clean anatase TiO₂(101), surface Ti atom (bonded to 5 O, and to N of the adsorbate; 0.8 Å below the adsorbate-free surface's top heavy atom) beside intact adsorbed NF3, at a coverage of 0.86/nm²
functional: r²SCAN+rVV10
remark: at best metastable, as a reacted form is lower
shortest bond length Ti-O: 1.79 Å
longest bond length Ti-O: 2.03 Å
bond length Ti-N (to the adsorbate): 2.52 Å